## a Si dangling bond (backed by three Si) near the interface of Al2O3 on Si(001), 0.9 Å into the Si from interface 1, the upper (001) face of Si against Al2O3, total charge 0, reaction: Si• + H2 → Si-H + H
HISS + transition-state theory with a kT/h prefactor results
remark: one path at one site in one model; the bonds that change differ from those named; the released atom ends up bonded, not free; the same calculation in HSE06 missed its lab check
order of magnitude, log10(k/s⁻¹), of the forward rate with zero-point vibrational energy correction at 125 °C: 1.2
order of magnitude, log10(k/s⁻¹), of the forward rate with zero-point vibrational energy correction at 400 °C: 6.2
log10(k<sub>rev</sub>/s⁻¹) with zero-point energy correction at 125 °C: -6.5
log10(k<sub>rev</sub>/s⁻¹) with zero-point energy correction at 400 °C: 1.6

## electron-attachment-induced cleavage of vapor-phase BOBr into neutral BBr and the atomic oxygen anion
PBE0-D3(BJ)//ωB97X-D3(BJ) results
remark: not checked against measurements
0 K thermochemical threshold energy: 6.96 eV

## O_C in the Ti<sub>3</sub>AlC(001)/a-HfO<sub>2</sub>/Ti<sub>3</sub>AlC(001) stack, 2.0 Å inside the electrode from interface 1, at a site bonded to 6 Ti, 7.2×10¹³ per cm²
HSE06 results
remark: one site in one model; run without spin; only its sign was checked against measurements
ΔΦ<sub>B</sub>,n (> 0 when the effective work function increases): -0.01 eV

## single added Ru atom in borophosphosilicate glass of composition B:P:Si = 3:2:14, charge +2, Fermi level at mid-gap, mean over cells' lowest sites
DD-PBE0 on r²SCAN geometries results
remark: not checked against measurements; the glass is a bond-switching model
E<sub>sol</sub> (ref. free Ru atom): -1.95 eV

## zinc-blende boron phosphide (space group F-43m), substitutional fluorine on the phosphorus site (F<sub>P</sub>)
r2SCAN results
net atomic charge of F from Bader analysis, defect charge state +1: -0.86 e
net atomic charge of F from Bader analysis, defect charge state 0: -0.87 e
net atomic charge of F from Bader analysis, defect charge state -1: -0.89 e

## near-surface B migration away from the bulk at stepped Mo(321), 1.8 B atoms/nm², from its most stable site 2.15 to 4.3 Å deep to that up to 2.15 Å deep
BEEF-vdW on rescaled rev-vdW-DF2 geometries results
remark: not checked against measurements
overall energy barrier without zero-point correction: 1.25 eV

## NH<sub>2</sub>/NH-terminated β-Si<sub>3</sub>N<sub>4</sub>(0001) (6.0 NH<sub>2</sub> nm⁻², 6.0 NH nm⁻²), band of the N-H stretch of weakly hydrogen-bonded NH bonded to two Si (2 modes per cell) at the reacting site before the step N-H* + MoF6 → N-MoF5* + HF, 1.5 nm² cell
r²SCAN+rVV10 results
remark: such values missed their lab check in r2SCAN+rVV10; rough for a hydrogen-bonded group
ν<sub>anh</sub> (Morse estimate): 3221 cm-1

## InGaZnO<sub>4</sub> with an amorphous structure, Zn atom (bonded to 4 O; 2.30 Å from the defect) at an O vacancy holding one H (charge -1; as H on metal; the missing O was bonded to 2 Ga and 1 Zn; nearest metals In at 2.0 Å, In at 2.1 Å, In at 2.4 Å, Ga at 2.8 Å and Ga at 3.5 Å)
LAK on r²SCAN geometries results
remark: such values missed their lab check; a learned potential made the glass; it may ionize in a larger cell; metals trap two of the electrons, and in HSE06 such forms are almost never as stable as charge +1
⁶⁷Zn quadrupole coupling constant (C_Q): 17.5 MHz